Calculated properties

crystal	symmetry	system	functional	remark	result
Sn₂FeCaO₆	Amm2	external pressure of 8 GPa	DFT-PBE	-	density of states N(E) averaged over approximately EF ± 0.2 eV 0.434 states/eV per atom; spin polarization near the Fermi level -98.37 %; max. atomic spin moment ms 3.536 μB
CrNb₃C₂N₂	Cm	-	DFT-PBEsol	-	density of states N(E) averaged over approximately EF ± 0.2 eV 0.349 states/eV per atom
CuPt-ordered In₂SbAs	-	-	DFT-PBE	doubtful	density of states N(E) averaged over approximately EF ± 0.2 eV 0.040 states/eV per atom
NbInO₂	R-3m	-	DFT-PBEsol	doubtful	density of states N(E) averaged over approximately EF ± 0.2 eV 0.480 states/eV per atom
Th2In	I4/mcm	-	r²SCAN+D3(BJ)-ATM	-	density of states N(E) averaged over approximately EF ± 0.2 eV 0.942 states/eV per atom
simple cubic Ge	Pm-3m	-	SCAN	-	density of states N(E) averaged over approximately EF ± 0.2 eV 0.448 states/eV per atom; ⟨vF⟩ 14.91 10⁵ m/s
SnIn₆	C2/m	biaxially strained by -1.5% in the (001) plane	DFT-PBEsol	doubtful: the k-mesh, or the interpolation on it, may be too coarse	density of states N(E) averaged over approximately EF ± 0.2 eV 0.446 states/eV per atom
Ag₃Li	I4/mmm	+1.5% (001) biaxial strain, out-of-plane dimension fixed	DFT-PBE	-	density of states N(E) averaged over approximately EF ± 0.2 eV 0.295 states/eV per atom; ⟨vF⟩ 10.73 10⁵ m/s; strain energy per atom 3.447 meV per atom; half-trace of the in-plane stress tensor (compression negative) 2.029 GPa
Pb₂Ga₃S₂	R-3m	-	DFT-PBE	-	density of states N(E) averaged over approximately EF ± 0.2 eV 0.553 states/eV per atom
SiGe	P63/mmc	-	WC	-	density of states N(E) averaged over approximately EF ± 0.2 eV 0.364 states/eV per atom; ⟨vF⟩ 11.20 10⁵ m/s
Sn₂Cu₃Ag₃	Pmm2	biaxially strained by -0.75% in the (001) plane	DFT (LDA)	-	density of states N(E) averaged over approximately EF ± 0.2 eV 0.270 states/eV per atom
NbWTe4	P-6m2	-	DFT-PBE	-	density of states N(E) averaged over approximately EF ± 0.2 eV 0.570 states/eV per atom